RPBE+D4 gives W at the coincidence interface of Mo(110) with two sheets of graphene (one solute atom per 1.12 nm², matched at 16:22 surface cells, rotated by 6.2°, graphene strained by -0.1% and -2.6%) (remark: the same calculation in r2SCAN missed its lab check; an idealized interface, with no sites tried inside the graphene; its dispersion energy is unsure; its electronic state is unsure) a Rice-Wang change in the work of separation per solute atom (negative if embrittling) (solute on the graphene fracture surface) of 8.03 eV.
RPBE gives tantalum substituting for aluminum at the Σ9 (221)[1-10] symmetric tilt grain boundary in CsCl-type NiAl (solute concentration at the boundary of 1 atom/0.74 nm²) (remark: not checked against measurements; the cut leaves faces that lie above the crystal's plain ones) a Rice-Wang change in the work of separation per solute atom (negative if embrittling) (solute at its most stable site on either fracture surface) of 0.10 eV.
rev-vdW-DF2 gives Co substituting for Cu at the coincidence interface of Al-terminated θ-CuAl2(001) with two sheets of graphene (one solute atom per 1.08 nm², matched at 3:20 surface cells, rotated by 15°, graphene strained by 3.5% and -0.4%) (remark: the same calculation in r2SCAN missed its lab check; an idealized interface, with no sites tried inside the graphene) a Rice-Wang change in the work of separation per solute atom (negative if embrittling) (solute on the CuAl2 fracture surface) of -0.03 eV.
RPBE gives Cl substituting for Si at the coincidence interface of Si-terminated NiSi2(111) with Si-terminated 3C-SiC(111) (one solute atom per 1.13 nm², matched at 9:13 surface cells, rotated by 13.9°, SiC strained by 2.9% and 2.9%) (remark: the same calculation in r2SCAN missed its lab check; an idealized interface, with no sites tried inside the SiC; the conductor would break within itself first) a Rice-Wang change in the work of separation per solute atom (negative if embrittling) (solute on the NiSi2 fracture surface) of -1.22 eV.
DFT (r2SCAN) predicts that Cu substituting for Ti at the Σ13 (510)[001] symmetric tilt grain boundary in rock-salt TiN (solute concentration at the boundary of 1 atom/0.91 nm²) (remark: not checked against measurements) has a Rice-Wang change in the work of separation per solute atom (negative if embrittling) (solute at its most stable site on either fracture surface) of -0.58 eV, a change in the work of separation per area (solute at its most stable site on either fracture surface) of -0.10 J/m² and a free-surface segregation energy from a substitutional site in bulk TiN (negative if bound) (solute at its most stable site on either fracture surface) of -1.36 eV.
DFT (PBEsol) gives V segregated to the coincidence interface between Mo(001) and TiN(001) (0.79 nm² of interface per solute atom, surface cell ratio 8:9, relative rotation 45°, residual TiN strain -0.7% / -0.7%) (remark: the same calculation in r2SCAN missed its lab check; an idealized interface, with no sites tried inside the TiN) a Rice-Wang change in the work of separation per solute atom (negative if embrittling) (solute on the Mo fracture surface) of 0.16 eV.
RPBE predicts that chromium at the coincidence-lattice interface of rhodium (111) with the titanium-terminated (111) face of TiN (1.00 nm² of interface per solute atom, surface cell ratio 16:13, relative rotation 13.9°, residual TiN strain -0.4% / -0.4%) (remark: the same calculation in r2SCAN missed its lab check; an idealized interface, with no sites tried inside the TiN; the conductor would break within itself first) has a Rice-Wang change in the work of separation per solute atom (negative if embrittling) (solute on the TiN fracture surface) of 1.30 eV.
RPBE gives Fe-doped Σ5 (210)[001] symmetric tilt grain boundary of bcc Mo (solute concentration at the boundary of 1 atom/0.89 nm²) (remark: only its sign in r2SCAN was checked against measurements) a Rice-Wang change in the work of separation per solute atom (negative if embrittling) (solute at its most stable site on either fracture surface) of -0.03 eV.
DFT (PBEsol) gives Sn at the fcc Ir Σ9 (114)[1-10] symmetric tilt GB (solute concentration at the boundary of 1 atom/1.25 nm²) (remark: only its sign in r2SCAN was checked against measurements; the parted cell's thin grains changed as it relaxed) a Rice-Wang change in the work of separation per solute atom (negative if embrittling) (solute left where the cleavage finds it) of -1.42 eV.
DFT (r2SCAN) predicts that chlorine segregated at the Ru(0001)∥Ta-terminated WC-type TaN(0001) coincidence interface (1.01 nm² of interface per solute atom, surface cell ratio 16:13, relative rotation 13.9°, residual TaN strain 2.2% / 2.2%) (remark: this method missed its lab check; an idealized interface, with no sites tried inside the TaN; the host has moments that may be an artifact; the conductor would break within itself first) has a Rice-Wang change in the work of separation per solute atom (negative if embrittling) (solute on the TaN fracture surface) of -6.33 eV and a change in the work of separation per area (solute on the TaN fracture surface) of -1.00 J/m².
DFT (PBEsol) predicts that V at the Cu(111)/TaN(0001) coincidence interface with N-terminated WC-type TaN (0.66 nm² of interface per solute atom, surface cell ratio 4:3, relative rotation 30°, residual TaN strain -0.6% / -0.6%) (remark: the same calculation in r2SCAN missed its lab check; an idealized interface, with no sites tried inside the TaN; the two sides sheared, so it depends on the coverage; the fracture surfaces are metastable) has a Rice-Wang change in the work of separation per solute atom (negative if embrittling) (solute on the TaN fracture surface) of -0.90 eV.
RPBE gives Mo at the Σ9 (221)[1-10] symmetric tilt grain boundary in fcc Rh (one solute atom per 0.87 nm²) (remark: only its sign in r2SCAN was checked against measurements) a Rice-Wang change in the work of separation per solute atom (negative if embrittling) (solute at its most stable site on either fracture surface) of -0.20 eV.